Calculated properties

adsorbed CH2NH on Mo(111)
functional: rev-vdW-DF2
shortest bond from adsorbate C to surface Mo: 2.34 Å
shortest bond from adsorbate N to surface Mo: 2.14 Å
longest C-H bond length within the adsorbate: 1.11 Å
C-N bond length within the adsorbate: 1.45 Å
N-H bond length within the adsorbate: 1.02 Å